Simulation summary

HSE06 gives the (100) surface of CaNiSiGe2 (I4mm) (4.2 Å film) a N(E) within ~0.2 eV of EF of 0.462 states/eV per atom.
r2SCAN+SOC predicts that YTi₂Rh₂ (100) (I4/mmm) (film 8.4 angstroms in thickness) has a N(E) within ~0.2 eV of EF of 1.279 states/eV per atom.
r2SCAN predicts that YRhSb (110) (F4̄3m) (film 11.4 angstroms in thickness) has a N(E) within ~0.2 eV of EF of 0.725 states/eV per atom.
r2SCAN predicts that the (010) surface of ZrTiNbN3 (C2/c) (14.0 Å film) has a N(E) within ~0.2 eV of EF of 0.399 states/eV per atom.
HSE06 predicts that Ti₃TaW₄ (Cmm2) has a N(E) within ~0.2 eV of EF of 0.891 states/eV per atom.
r2SCAN+SOC gives CuAu₅Sn₄ (I4) a N(E) within ~0.2 eV of EF of 0.401 states/eV per atom.
r2SCAN+SOC gives the (110) surface of Sr2MgZn (P4/mmm) (5.5 Å film) (remark: doubtful) a N(E) within ~0.2 eV of EF of 0.879 states/eV per atom.
rev-vdW-DF2 gives Al₂B₃As₃Sb₂ (010) (Imm2) (film 5.6 angstroms in thickness) (remark: doubtful: the cells may differ in a second way, such as a distortion that only some of them made, so their differences needn't come from the stated change) a N(E) within ~0.2 eV of EF of 0.320 states/eV per atom.
PBEsol+SOC gives CoPtSi (F4̄3m) a N(E) within ~0.2 eV of EF of 0.523 states/eV per atom.
PBEsol gives the (10-10) surface of Ti2NiAl3 (P63/mmc) (4.4 Å film) a N(E) within ~0.2 eV of EF of 0.998 states/eV per atom, a near-EF spin polarization of 3.07 % and a largest local spin magnetic moment μ_spin of 0.559 Bohr magnetons.
HSE06 predicts that BaIr₂PdGa₄ (112̄0) (R3̄m) (film 10.6 angstroms in thickness) (remark: doubtful) has a N(E) within ~0.2 eV of EF of 0.345 states/eV per atom.
LDA gives MnAlB (010) (C2/m) (film 8.7 angstroms in thickness) a N(E) within ~0.2 eV of EF of 0.537 states/eV per atom, a near-EF spin polarization of -28.78 % and a largest local spin magnetic moment μ_spin of 2.775 Bohr magnetons.
PBEsol gives Au₃Cu₂Ge (110) (P4/mmm) (film 8.8 angstroms in thickness) (remark: doubtful) a N(E) within ~0.2 eV of EF of 0.270 states/eV per atom.
HSE06 predicts that a (001) film of Sc3Se (about 8 Å thick) has a N(E) within ~0.2 eV of EF of 0.737 states/eV per atom.
r2SCAN predicts that a (100) thin film of Nb₈V₂Mo (thickness ≈ 8 Å, indices referred to the ordered cell, Ti substituted for the outermost V) has a N(E) within ~0.2 eV of EF of 1.195 states/eV per atom.
r2SCAN+SOC predicts that Ru₃RhAl₄ (P4/mmm) has a N(E) within ~0.2 eV of EF of 0.590 states/eV per atom.